{"formula": "bare, unpassivated (110) InP", "case": "surface In atom (bonded to 3 P, and to O of the adsorbate; 2.6 Å below the adsorbate-free surface's top heavy atom) beside reacted RuO4 (split into O3Ru (on In and P) and O (on In and P)), surface coverage 0.68 nm⁻²", "xc": "r2SCAN+rVV10", "remark": "other products may be lower", "min. In-P bond distance [Å]": 2.49, "longest In–P bond length [Å]": 2.52, "length of the In-O bond to the adsorbed species [Å]": 2.22}